At the r²SCAN level, orthorhombic Ag2 As1 S4 Sb1 (space group Imma, orthorhombic) shows an elastic constant (C44) of 23.4 GPa, an elastic constant (C55) of 22.9 GPa and an elastic constant (C66) of 26.4 GPa.
At the r²SCAN level, hexagonal Hf3 Ir3 Nb2 (space group P6_3/mcm, hexagonal) shows an elastic constant (C11) of 323 GPa, an elastic constant (C12) of 158 GPa, an elastic constant (C13) of 129 GPa, an elastic constant (C33) of 370 GPa and an elastic constant (C44) of 63.5 GPa.
According to r²SCAN, tetragonal In3 Pt12 Rh1 (space group P4/mmm, tetragonal) has an elastic constant (C11) of 293 GPa, an elastic constant (C12) of 192 GPa, an elastic constant (C13) of 196 GPa, an elastic constant (C33) of 295 GPa, an elastic constant (C44) of 80.4 GPa and an elastic constant (C66) of 80.9 GPa.
At the r²SCAN level, monoclinic As1 Ba2 In2 Sn2 (space group C2/m, monoclinic) shows an elastic constant (C11) of 70.8 GPa, an elastic constant (C12) of 8.2 GPa, an elastic constant (C13) of 19.2 GPa, an elastic constant (C22) of 60.3 GPa, an elastic constant (C23) of 16.4 GPa and an elastic constant (C33) of 48.7 GPa.
According to r²SCAN, Sn4(C2O4)(PO4)2 (space group P21/c) has an elastic constant (C11) of 51.9 GPa, an elastic constant (C12) of 5.8 GPa, an elastic constant (C13) of 12.5 GPa, an elastic constant (C22) of 35.8 GPa, an elastic constant (C23) of 5.5 GPa and an elastic constant (C33) of 44.0 GPa.
At the r2SCAN+U level, tetragonal Co1 F4 Sr1 (space group I4_1/a, tetragonal) (remark: elastically unstable) shows an elastic constant (C16) of 30.1 GPa.
According to r²SCAN, hexagonal Al3 Ga3 La2 (space group P-6m2, hexagonal) has an elastic constant (C11) of 106 GPa, an elastic constant (C12) of 47.4 GPa, an elastic constant (C13) of 37.9 GPa, an elastic constant (C33) of 159 GPa and an elastic constant (C44) of 63.4 GPa.
According to r²SCAN, orthorhombic Cu2 Ge1 S2 Se2 Zn1 (space group Pmn2_1, orthorhombic) has an elastic constant (C44) of 28.3 GPa, an elastic constant (C55) of 27.7 GPa and an elastic constant (C66) of 30.3 GPa.